First-principles data

Within r2SCAN meta-GGA, the (110) face of AlZnON (Pmc21) is found to have a surface energy γ of 1.8 J m-2.

ScTe (scandium monotelluride) (P63/mmc) was studied in DFT (PBEsol), where its shear modulus μ equals 34 GPa and its Young modulus equals 87 GPa.

Zr6ScN8 (Fm-3m) was studied in phonons alone in r²SCAN, at 300 K, where its electron mean free path λ at 300 K (r2SCAN) equals 9.1 nm.

The (10-12) surface of ZrFe3 (P63/mmc) was studied in r2SCAN meta-GGA, where its surface energy γ equals 2.4 J m-2.

Within r²SCAN+DMFT at 600 K with a fixed double counting, ZrMn6Ge6 (P6/mmm) is found to have a relative change in resistivity for a tenfold reduction in the assumed scattering rate of 5 %, a thermoelectric power factor S²σ of the paramagnetic phase at 600 K from DMFT of 0.1 μW/(cm K²) and a κ_e(600 K) from paramagnetic DMFT of 8.8 W/m·K.

InTc2Hf3 (P4/mmm) was studied in r2SCAN meta-GGA, where its E_form equals -0.5 eV atom⁻¹.

Ru3Re (P63/mmc) was studied in r2SCAN meta-GGA, where its crystallographic density D_x equals 14.77 g/cm^3, its energy above the convex hull of competing phases equals -29 meV atom⁻¹, its cohesive energy (E_coh) equals 6.70 eV atom⁻¹ and its DOS at the Fermi level equals 0.64 per eV per atom.

Within r2SCAN meta-GGA, Zn2Ca4N (I41/amd) is found to have a shear modulus μ of 26 GPa and a Young modulus of 65 GPa.